Computed values

- an O vacancy in amorphous InGaZnO4 of low density (5.24 g/cm³), 168-atom sample no. 6, Fermi level at the conduction band minimum, against ½O2: DD-PBE0 (remark: a learned potential made the glass; not checked against measurements) formation energy at the most stable site (charge 0) 2.49 eV